Computed values

Calculations on CH3NHCH2CH2N(CH3)CH3 adsorbed on the (100) facet of NiAl with Al as the terminating layer with rev-vdW-DF2 yield a vibrational zero-point energy change accompanying adsorption of 0.1 eV, a net atoms-in-molecules (AIM) charge of the adsorbate of -0.36 e, an adsorption-induced work function change at a coverage of one adsorbate per 1.0 nm² of -1.60 eV and a top harmonic vibrational frequency of the adsorbed species of 3087 cm^-1.